Simulation summary

Within HSE06 hybrid DFT, Zn₃SeTe₂ (P3m1, No. 156) is found to have a calculated direct gap Eg,dir of 1.778 eV.
A 2D sheet of ordered WSe₁.₅Te₀.₅ (uniaxially strained in-plane by +1.5%, normal to a shortest lattice vector) was studied in r2SCAN meta-GGA, where its calculated direct gap Eg,dir equals 1.445 eV.
ordered Mg₀.₆Cd₀.₄O (I4/mmm, No. 139) was studied in GGA-PBE, where its calculated direct gap Eg,dir equals 1.851 eV.
Sr2ZrSnO6 (P4/mmm) was studied in GGA-PBE, where its calculated direct gap Eg,dir equals 3.732 eV.